crystal & space group & case & theory & remark & result \\
\hline
Pd$_{6}$CuAu & P2/m & - & PET-OMat-S (machine-learned potential) & - & bulk modulus 154 GPa \\
BaFe$_{4}$O$_{7}$ & P6$_{3}$/m & +1.5% [1-100] uniaxial strain & r²SCAN & not the ground state & maximum local spin moment 4.102 μB; strain energy E$_{s}$ 1.207 meV/atom; longitudinal stress in uniaxial tension (+) or compression (−) 1.890 GPa \\
C$_{10}$H$_{6}$S$_{2}$ & P-1 & - & HSE06+D3 & - & theoretical electronic band gap 3.3 eV \\
Zr$_{3}$PtPdNiCd$_{3}$ & P-62m & - & LAK & - & density of electronic states g(E) within roughly 0.4 eV on either side of the Fermi level 0.696 states/eV per atom \\
WCo$_{2}$Ni & P4/mmm & - & r2SCAN+rVV10 & - & theoretical electronic band gap 0.0 eV \\
BaSrRu2O6 & P63/mmc & - & r²SCAN & - & lattice parameter a 5.678 angstrom; length of lattice vector c 9.375 angstrom; calculated density 6.636 g/cm3; average nearest-neighbour interatomic distance 2.155 angstrom; minimum first-shell coordination distance d$_{min}$ of O 1.978 angstrom; longest O bond length in the first coordination shell 1.994 angstrom \\
AsNO & Cc & fixed PNO cell & HSE & - & average nearest-neighbour interatomic distance 1.720 angstrom; average of the 4 shortest interatomic distances from the As site 1.729 angstrom \\
Fe$_{2}$RuNi$_{2}$Cu & C2 & magnetic ordering: UUD & HSE & - & density of electronic states g(E) within roughly 0.4 eV on either side of the Fermi level 0.380 states/eV per atom; near-E$_{F}$ spin polarization -3.33 %; maximum local spin moment 3.376 μB \\